Calculated properties

1. Bi₄Hg₃Sb₂ (P1̄), (011) surface, outermost layer a half-occupied layer of Hg, subsurface Bi₂Sb, pattern: 2 of 2 that end so: r²SCAN+rVV10 surface formation energy 0.44 J m⁻²
2. hexagonal plutonium(III) hydride (P6₃/mmc), (0001) surface, outermost layer H, subsurface PuH: DFT-r2SCAN surface formation energy 0.75 J m⁻²